Within mBEEF, VB₃(0 0 1) (No. 12) (5.5 Å thin film) is found to have a density of states within about 0.2 eV of the Fermi level of 0.176 states/eV per atom.

Zn₇Ga₃ (No. 2) was studied in r2SCAN, where its density of states within about 0.2 eV of the Fermi level equals 0.252 states/eV per atom, its shear modulus (Hill average) equals 18.20 GPa, its Young's modulus (Hill average) equals 50.08 GPa, its Poisson's ratio (Hill average) equals 0.376, its longitudinal speed of sound in a polycrystal equals 3.582 km/s and its transverse speed of sound in a polycrystal equals 1.599 km/s.

The (010) surface of CaY2Te3 (Immm) (12.2 Å film) was studied in r2SCAN, where its density of states within about 0.2 eV of the Fermi level equals 0.516 states/eV per atom.

Within MS-PBEl, BaAg3In (I4mm) is found to have a density of states within about 0.2 eV of the Fermi level of 0.447 states/eV per atom.

Pd₅AgSn₃(11-20) (No. 193) (7.9 Å thin film) was studied in HSE06, where its density of states within about 0.2 eV of the Fermi level equals 0.326 states/eV per atom.

Nb3Si2 (P4/mbm) was studied in PBEsol, where its density of states within about 0.2 eV of the Fermi level equals 0.669 states/eV per atom.

Within HSE06, TaPd₂(0 1 0) (No. 71) (9.6 Å thin film) is found to have a density of states within about 0.2 eV of the Fermi level of 0.523 states/eV per atom.

The (110) surface of Mg4AgGa5 (P4/mmm) (6.3 Å film) was studied in PBEsol, where its density of states within about 0.2 eV of the Fermi level equals 0.449 states/eV per atom.

Ag₂Al (No. 15) was studied in r2SCAN+SOC, where its density of states within about 0.2 eV of the Fermi level equals 0.294 states/eV per atom.

Within r2SCAN, Ti₆MoCu(1 0 0) (No. 139) (4.3 Å thin film) is found to have a density of states within about 0.2 eV of the Fermi level of 1.244 states/eV per atom.

Within vdW-DF-cx, the (110) surface of CaPdBi (F-43m) (11.8 Å film) is found to have a density of states within about 0.2 eV of the Fermi level of 0.626 states/eV per atom.

Within MS0, Ca₂PdAu(0 1 0) (No. 11) (4.5 Å thin film) (remark: doubtful) is found to have a density of states within about 0.2 eV of the Fermi level of 0.536 states/eV per atom.

La₂Ni₃Si₂ (No. 12) was studied in WC, where its density of states within about 0.2 eV of the Fermi level equals 0.730 states/eV per atom.

Within r2SCAN, Ba₂InTe₄(0 0 1) (No. 11) (9.3 Å thin film) is found to have a density of states within about 0.2 eV of the Fermi level of 0.070 states/eV per atom.

Within optB86b-vdW, the (111) surface of CoPt3 (Pm-3m) (11.1 Å film) is found to have a density of states within about 0.2 eV of the Fermi level of 1.512 states/eV per atom, a spin polarisation near the Fermi level of -40.74 % and a largest spin moment on one atom of 2.014 μB.

A (100) thin film of Cr₅Mn (around 13 Å thick, {100} surface in the parent cubic setting) was studied in r2SCAN (remark: doubtful), where its density of states within about 0.2 eV of the Fermi level equals 0.424 states/eV per atom, its spin polarisation near the Fermi level equals 51.94 % and its largest spin moment on one atom equals 3.654 μB.

Mg₃RuRh₂Sn₃(10-10) (No. 189) (6.5 Å thin film) was studied in HSE06, where its density of states within about 0.2 eV of the Fermi level equals 0.463 states/eV per atom.

A (10-11) thin film of RuRh (~9 Å thick ({20-21} of the parent hexagonal lattice), outermost Rh replaced by Ni) was studied in HSE06, where its density of states within about 0.2 eV of the Fermi level equals 0.792 states/eV per atom.

Within r2SCAN, the (11-20) surface of CaZnSi (P63/mmc) (6.3 Å film) is found to have a density of states within about 0.2 eV of the Fermi level of 0.422 states/eV per atom.

HgSnBi₂(1 1 0) (No. 225) (10.8 Å thin film) was studied in HSE06 (remark: doubtful), where its density of states within about 0.2 eV of the Fermi level equals 0.462 states/eV per atom.

Within PBEsol, the (001) surface of TaNb2W8 (C2/m) (13.7 Å film) is found to have a density of states within about 0.2 eV of the Fermi level of 0.744 states/eV per atom.

Within HSE06, Pd₄Au₅(1 0 0) (No. 139) (12.8 Å thin film) (remark: doubtful) is found to have a density of states within about 0.2 eV of the Fermi level of 0.323 states/eV per atom.

Within SOGGA, Rh₄Co(0 0 1) (No. 12) (16.8 Å thin film) is found to have a density of states within about 0.2 eV of the Fermi level of 1.595 states/eV per atom, a spin polarisation near the Fermi level of -8.34 % and a largest spin moment on one atom of 1.743 μB.

Within PBEsol, Pt₈In(1 0 0) (No. 139) (12.6 Å thin film) is found to have a density of states within about 0.2 eV of the Fermi level of 1.230 states/eV per atom.

Hf₂ZrN₂(11-20) (No. 160) (11.2 Å thin film) was studied in TASK, where its density of states within about 0.2 eV of the Fermi level equals 0.397 states/eV per atom.

Within r2SCAN, a (110) thin film of Pt₃Cu (~10 Å thick ({100} of the parent cubic lattice), outermost Pt replaced by Pd) is found to have a density of states within about 0.2 eV of the Fermi level of 1.278 states/eV per atom.

Within r2SCAN, TaTi2C3 (P-3m1) is found to have a density of states within about 0.2 eV of the Fermi level of 0.242 states/eV per atom.

L21 HfNi₂Ga(1 1 0) (8.5 Å thin film) was studied in r2SCAN, where its density of states within about 0.2 eV of the Fermi level equals 0.571 states/eV per atom.

The (001) surface of Rh4InSn6 (I-42m) (4.8 Å film) was studied in r2SCAN, where its density of states within about 0.2 eV of the Fermi level equals 0.483 states/eV per atom.

Within HSE06, HfTiN (No. 156) is found to have a density of states within about 0.2 eV of the Fermi level of 0.583 states/eV per atom and a mean Fermi velocity of 3.632 10⁵ m/s.

MgZrRh(1 0 0) (No. 62) (11.1 Å thin film) was studied in r2SCAN+SOC, where its density of states within about 0.2 eV of the Fermi level equals 0.591 states/eV per atom.

YbAg₂Si₂(1 0 0) (No. 139) (8.3 Å thin film) was studied in HSE06 (remark: doubtful), where its density of states within about 0.2 eV of the Fermi level equals 0.300 states/eV per atom.